First-principles data

HSE06 predicts that Hf_{i} in SnHfS3 (Pnma, no. 62) (remark: further charges may be stable) has a (3+/4+) charge transition level above the VBM of 0.87 eV, a (3+/4+) charge transition level below the CBM of 0.80 eV, a (2+/3+) charge transition level above the VBM of 1.13 eV, a (2+/3+) charge transition level below the CBM of 0.54 eV, a (+/2+) charge transition level above the VBM of 1.50 eV and a (+/2+) charge transition level below the CBM of 0.17 eV.